optB88-vdW//rev-vdW-DF2 predicts that Al(CH3)I2* on Al-terminated Al3Ta(110) (remark: the same calculation in rev-vdW-DF2 missed its lab check on binding energies) has an adsorption free energy in the harmonic approximation at 200 °C and 10 Pa of -0.78 eV, an adsorption free energy in the harmonic approximation at 300 °C and 10 Pa of -0.50 eV and an adsorption free energy in the harmonic approximation at 400 °C and 10 Pa of -0.22 eV.
rev-vdW-DF2 gives cod adsorbed on Si-terminated IrSi(011) (axes b < a < c) (cod: 1,5-cyclooctadiene) (remark: this method missed its lab check on binding energies) an adsorption free energy in the harmonic approximation at 200 °C and 10 Pa of -0.33 eV, an adsorption free energy in the harmonic approximation at 300 °C and 10 Pa of -0.01 eV and an adsorption free energy in the harmonic approximation at 400 °C and 10 Pa of 0.31 eV.
r²SCAN+rVV10//rev-vdW-DF2 gives Zn(C2H5)(acac) adsorbed on Co(0001) (acac: acetylacetonate) (remark: the same calculation in rev-vdW-DF2 missed its lab check on binding energies; a bond is so stretched that an adsorbate may be little more than its pieces; some starts fell apart, so it may be short-lived) an adsorption free energy in the harmonic approximation at 200 °C and 10 Pa of -0.48 eV, an adsorption free energy in the harmonic approximation at 300 °C and 10 Pa of -0.17 eV and an adsorption free energy in the harmonic approximation at 400 °C and 10 Pa of 0.13 eV.
optB88-vdW//rev-vdW-DF2 predicts that adsorbed Al(CH3)2Cl on Ru(0001) (remark: the same calculation in rev-vdW-DF2 missed its lab check on binding energies; some starts fell apart, so it may be short-lived) has an adsorption free energy in the harmonic approximation at 200 °C and 10 Pa of -0.40 eV, an adsorption free energy in the harmonic approximation at 300 °C and 10 Pa of -0.11 eV and an adsorption free energy in the harmonic approximation at 400 °C and 10 Pa of 0.17 eV.
RPBE//rev-vdW-DF2 predicts that cyclo-C(CHCH3)CHCHCHCH adsorbed on Ir(111) (remark: the same calculation in rev-vdW-DF2 missed its lab check on binding energies) has an adsorption free energy in the harmonic approximation at 200 °C and 10 Pa of -0.14 eV, an adsorption free energy in the harmonic approximation at 300 °C and 10 Pa of 0.18 eV and an adsorption free energy in the harmonic approximation at 400 °C and 10 Pa of 0.49 eV.
rev-vdW-DF2 predicts that SiF3N(CH3)2* on Si-terminated TaSi2(10-12) (remark: this method missed its lab check on binding energies) has an adsorption free energy in the harmonic approximation at 200 °C and 10 Pa of 0.76 eV, an adsorption free energy in the harmonic approximation at 300 °C and 10 Pa of 1.02 eV and an adsorption free energy in the harmonic approximation at 400 °C and 10 Pa of 1.28 eV.
r²SCAN+rVV10//rev-vdW-DF2 gives CO2 adsorbed on the Al/Rh termination of RhAl(110) (remark: the same calculation in rev-vdW-DF2 missed its lab check on binding energies) an adsorption free energy in the harmonic approximation at 200 °C and 10 Pa of 0.62 eV, an adsorption free energy in the harmonic approximation at 300 °C and 10 Pa of 0.87 eV and an adsorption free energy in the harmonic approximation at 400 °C and 10 Pa of 1.11 eV.
optB88-vdW//rev-vdW-DF2 predicts that adsorbed CH3C(CH3)NH on Mo(110) (remark: the same calculation in rev-vdW-DF2 missed its lab check on binding energies) has an adsorption free energy in the harmonic approximation at 200 °C and 10 Pa of -0.73 eV, an adsorption free energy in the harmonic approximation at 300 °C and 10 Pa of -0.44 eV and an adsorption free energy in the harmonic approximation at 400 °C and 10 Pa of -0.16 eV.
rev-vdW-DF2 gives CH3I on Si-terminated tetragonal WSi2(112) (remark: this method missed its lab check on binding energies) an adsorption free energy in the harmonic approximation at 200 °C and 10 Pa of 0.56 eV, an adsorption free energy in the harmonic approximation at 300 °C and 10 Pa of 0.78 eV and an adsorption free energy in the harmonic approximation at 400 °C and 10 Pa of 0.99 eV.
r²SCAN+rVV10//rev-vdW-DF2 predicts that AlCl2I* on Al-terminated Al3Ti(110) (remark: the same calculation in rev-vdW-DF2 missed its lab check on binding energies) has an adsorption free energy in the harmonic approximation at 200 °C and 10 Pa of -0.92 eV, an adsorption free energy in the harmonic approximation at 300 °C and 10 Pa of -0.65 eV and an adsorption free energy in the harmonic approximation at 400 °C and 10 Pa of -0.39 eV.
optB88-vdW//rev-vdW-DF2 gives CuI adsorbed on the Al-terminated θ-CuAl2(001) surface (remark: the same calculation in rev-vdW-DF2 missed its lab check on binding energies) an adsorption free energy in the harmonic approximation at 200 °C and 10 Pa of -1.97 eV, an adsorption free energy in the harmonic approximation at 300 °C and 10 Pa of -1.73 eV and an adsorption free energy in the harmonic approximation at 400 °C and 10 Pa of -1.49 eV.
rev-vdW-DF2 gives SiFI3 adsorbed at the Ni-terminated (100) face of δ-Ni2Si, with axes b < a < c (remark: this method missed its lab check on binding energies) an adsorption free energy in the harmonic approximation at 200 °C and 10 Pa of -0.42 eV, an adsorption free energy in the harmonic approximation at 300 °C and 10 Pa of -0.15 eV and an adsorption free energy in the harmonic approximation at 400 °C and 10 Pa of 0.12 eV.
rev-vdW-DF2 predicts that Rh(C2H4)2Cp adsorbed on Si-terminated MnP-type RhSi(011) (axes b < a < c) (remark: this method missed its lab check on binding energies) has an adsorption free energy in the harmonic approximation at 200 °C and 10 Pa of 0.46 eV, an adsorption free energy in the harmonic approximation at 300 °C and 10 Pa of 0.74 eV and an adsorption free energy in the harmonic approximation at 400 °C and 10 Pa of 1.02 eV.
rev-vdW-DF2 predicts that adsorbed BCl3 on Cu(111) (remark: this method missed its lab check on binding energies) has an adsorption free energy in the harmonic approximation at 200 °C and 10 Pa of 0.77 eV, an adsorption free energy in the harmonic approximation at 300 °C and 10 Pa of 1.00 eV and an adsorption free energy in the harmonic approximation at 400 °C and 10 Pa of 1.23 eV.
optB88-vdW//rev-vdW-DF2 gives Al(MeCp)(CH3)2 adsorbed on Al/Sc-terminated Al3Sc(111) (remark: the same calculation in rev-vdW-DF2 missed its lab check on binding energies; some starts fell apart, so it may be short-lived) an adsorption free energy in the harmonic approximation at 200 °C and 10 Pa of -0.16 eV, an adsorption free energy in the harmonic approximation at 300 °C and 10 Pa of 0.14 eV and an adsorption free energy in the harmonic approximation at 400 °C and 10 Pa of 0.44 eV.
RPBE//rev-vdW-DF2 gives ZrBr3 adsorbed on Si-terminated ZrSi2(021) (axes c < a < b) (remark: the same calculation in rev-vdW-DF2 missed its lab check on binding energies) an adsorption free energy in the harmonic approximation at 200 °C and 10 Pa of -0.59 eV, an adsorption free energy in the harmonic approximation at 300 °C and 10 Pa of -0.30 eV and an adsorption free energy in the harmonic approximation at 400 °C and 10 Pa of -0.01 eV.
rev-vdW-DF2 predicts that cyclo[CH2CH2CH2CH2CH2CH2] adsorbed on Al-terminated RuAl(100) (remark: this method missed its lab check on binding energies) has an adsorption free energy in the harmonic approximation at 200 °C and 10 Pa of 0.65 eV, an adsorption free energy in the harmonic approximation at 300 °C and 10 Pa of 0.86 eV and an adsorption free energy in the harmonic approximation at 400 °C and 10 Pa of 1.07 eV.
rev-vdW-DF2 gives CO adsorbed on the (010) surface of ScSi with mixed Sc/Si termination (lattice parameters c < a < b) (remark: this method missed its lab check on binding energies; the program warned about an electronic state) an adsorption free energy in the harmonic approximation at 200 °C and 10 Pa of -0.49 eV, an adsorption free energy in the harmonic approximation at 300 °C and 10 Pa of -0.25 eV and an adsorption free energy in the harmonic approximation at 400 °C and 10 Pa of -0.01 eV.
rev-vdW-DF2 predicts that cyclo-CH2CH2CH2CH2CH2/CoSi(100) (Co/Si termination) (remark: this method missed its lab check on binding energies) has an adsorption free energy in the harmonic approximation at 200 °C and 10 Pa of 0.53 eV, an adsorption free energy in the harmonic approximation at 300 °C and 10 Pa of 0.77 eV and an adsorption free energy in the harmonic approximation at 400 °C and 10 Pa of 1.01 eV.
optB88-vdW//rev-vdW-DF2 gives cyclo-C(CH2CH3)(SiI3)CHCHCHCH/NiSi(111) (Ni/Si termination) (remark: the same calculation in rev-vdW-DF2 missed its lab check on binding energies) an adsorption free energy in the harmonic approximation at 200 °C and 10 Pa of -0.19 eV, an adsorption free energy in the harmonic approximation at 300 °C and 10 Pa of 0.16 eV and an adsorption free energy in the harmonic approximation at 400 °C and 10 Pa of 0.51 eV.
r²SCAN+rVV10//rev-vdW-DF2 predicts that SiF2* on the Si-terminated hexagonal MoSi2(10-11) surface (remark: the same calculation in rev-vdW-DF2 missed its lab check on binding energies) has an adsorption free energy in the harmonic approximation at 200 °C and 10 Pa of -1.27 eV, an adsorption free energy in the harmonic approximation at 300 °C and 10 Pa of -1.01 eV and an adsorption free energy in the harmonic approximation at 400 °C and 10 Pa of -0.76 eV.
r²SCAN+rVV10//rev-vdW-DF2 predicts that adsorbed NH3 on Pt(111) (remark: the same calculation in rev-vdW-DF2 missed its lab check on binding energies) has an adsorption free energy in the harmonic approximation at 200 °C and 10 Pa of -0.22 eV, an adsorption free energy in the harmonic approximation at 300 °C and 10 Pa of 0.00 eV and an adsorption free energy in the harmonic approximation at 400 °C and 10 Pa of 0.22 eV.
optB88-vdW//rev-vdW-DF2 gives Al(acetylacetonato)(CH3)2 on a (211)-oriented Rh substrate (acac: acetylacetonate) (remark: the same calculation in rev-vdW-DF2 missed its lab check on binding energies; some starts fell apart, so it may be short-lived) an adsorption free energy in the harmonic approximation at 200 °C and 10 Pa of -0.72 eV, an adsorption free energy in the harmonic approximation at 300 °C and 10 Pa of -0.41 eV and an adsorption free energy in the harmonic approximation at 400 °C and 10 Pa of -0.10 eV.
optB88-vdW//rev-vdW-DF2 predicts that SiHI3 adsorbed on Si/Ti-terminated C54-TiSi2(131) (axes a < b < c) (remark: the same calculation in rev-vdW-DF2 missed its lab check on binding energies; an adsorbate has partly split; some starts fell apart, so it may be short-lived) has an adsorption free energy in the harmonic approximation at 200 °C and 10 Pa of -1.30 eV, an adsorption free energy in the harmonic approximation at 300 °C and 10 Pa of -1.05 eV and an adsorption free energy in the harmonic approximation at 400 °C and 10 Pa of -0.79 eV.